Within PET-MAD-S 1.6 (machine-learned potential), BeCd3Se4 in I-42m is found to have a volume of 25.3 Å³ per atom. InGaAlP$_{3}$ in Cmc2$_{1}$, no. 36 was studied in r²SCAN (remark: without LO-TO splitting), where its highest Γ-point phonon frequency equals 435 1/cm. Within HSE06, Ta$_{3}$W$_{2}$Ti in Cmm2, no. 35 is found to have a density of states within about 0.2 eV of the Fermi energy of 0.835 states/eV per atom. Within PET-OMat-S+D3(BJ) (machine-learned potential), diantimony trioxide (Sb$_{2}$O$_{3}$) in P2$_{1}$/c, no. 14 (ε$_{biax}$ = -3.6% in the (010) plane) is found to have a strain energy per atom of 14.62 meV per atom and an average in-plane stress (σ$_{xx}$ + σ$_{yy}$)/2 (tensile > 0) of -4.079 GPa. Within MS2, Pt2GeSi in Fm-3m is found to have an E$_{f}$ of -0.12 eV/atom. Ba$_{2}$GaTaO$_{6}$ in Fm-3m, no. 225 was studied in PBEsol (remark: doubtful), where its CBM effective mass equals 1.14 mₑ. Hf2TiN2 in R3m was studied in PET-MAD-S 1.6 (machine-learned potential), where its elastic stiffness constant C$_{11}$ equals 287.6 GPa, its elastic stiffness constant C$_{12}$ equals 80.78 GPa, its elastic stiffness constant C$_{13}$ equals 97.98 GPa, its elastic stiffness constant C$_{33}$ equals 369.4 GPa and its elastic stiffness constant C$_{44}$ equals 7.04 GPa. MgCd$_{3}$SeTe$_{3}$ in Cm, no. 8 was studied in PBEsol, where its volume equals 32.4 Å³ per atom. Within PET-OMat-S (machine-learned potential), NiMgGa in Amm2, no. 38 is found to have a VRH shear modulus G of 40.68 GPa, a Hill Young's modulus E$_{H}$ of 104.3 GPa, a ν$_{H}$ of 0.282, a polycrystalline P-wave velocity of 5.136 km/s, a transverse wave speed c$_{T}$ in a polycrystalline solid of 2.831 km/s and a Debye temperature from elastic wave velocities of 367.8 K. Within r2SCAN+SOC, NbIr$_{7}$ in Fm-3m, no. 225 is found to have a volume of 14.5 Å³ per atom. CaGaInS$_{4}$ in P4/nbm, no. 125 was studied in SevenNet-0 (machine-learned potential), where its volume equals 23.8 Å³ per atom. Within PBEsol, ordered Ba$_{0.25}$Sr$_{0.75}$O in Pm-3m, no. 221 (under 2 GPa pressure) (remark: without LO-TO splitting) is found to have a highest Γ-point phonon frequency of 299 1/cm. Within HISS, Ge$_{5}$Si$_{2}$C in P3m1, no. 156 (uniaxial strain ε = +1.5% along [11-20]) is found to have a strain energy per atom of 2.145 meV per atom and an axial stress under uniaxial loading (tensile positive) of 2.433 GPa. Within rVV10, Hf$_{2}$WSe$_{4}$Te$_{2}$ in P3m1, no. 156 (remark: without LO-TO splitting) is found to have a highest Γ-point phonon frequency of 221 1/cm. Within AM05+SOC, La$_{2}$Zn$_{2}$GeSn in P-6m2, no. 187 is found to have a density of states within about 0.2 eV of the Fermi energy of 0.763 states/eV per atom. titanium orthosilicate (TiSiO$_{4}$) in P6$_{3}$mc, no. 186 was studied in HSE06, where its calculated electronic band gap equals 5.82 eV. Within r2SCAN+D3(BJ), Nb$_{3}$MoS$_{8}$ in R3m, no. 160 (ε$_{biax}$ = +1.5% in the (0001) plane) (remark: without LO-TO splitting) is found to have a highest Γ-point phonon frequency of 395 1/cm. Within PET-OMat-S (machine-learned potential), BaMg$_{2}$Cu$_{2}$ in I4/mmm, no. 139 is found to have an elastic stiffness constant C$_{44}$ of 20.50 GPa, a ν$_{H}$ of 0.315, a polycrystalline P-wave velocity of 3.630 km/s, a transverse wave speed c$_{T}$ in a polycrystalline solid of 1.885 km/s and a Debye temperature from elastic wave velocities of 218.2 K. Hg3CdSe4 in R3m was studied in Stillinger-Weber (force field), where its lowest zone-centre optic mode frequency (negative when imaginary) equals 33.46 1/cm. ordered Ba$_{0.75}$Sr$_{0.25}$ in P-6m2, no. 187 was studied in HISS, where its volume equals 66.3 Å³ per atom. Ba$_{2}$YAg$_{5}$S$_{6}$ in C2/m, no. 12 (ε$_{biax}$ = -0.5% in the (010) plane) was studied in r2SCAN0, where its calculated electronic band gap equals 3.00 eV. Ta$_{4}$Ni$_{3}$ in P6/mmm, no. 191 was studied in r²SCAN, where its calculated electronic band gap equals 0.00 eV. Rb$_{2}$SiP$_{2}$ in Ibam, no. 72 was studied in LDA (remark: doubtful: it includes the strain energy of another functional's geometry), where its E$_{f}$ equals -0.51 eV/atom. Experiment gives unstrained Ta2O5 (phase not stated) a density of 8.2 g/cm³ (printed as specific gravity). Within PBEsol, tantalum(V) oxide (Ta$_{2}$O$_{5}$) in Cmmm, no. 65 (ε$_{biax}$ = -1% in the (001) plane) is found to have an a-axis length of 3.807 Å, a lattice parameter b of 12.89 Å, a lattice parameter c of 3.870 Å, a theoretical density of 7.730 g/cm³, a mean NN distance of 1.923 Å and a smallest first-neighbour distance of tantalum of 1.886 Å.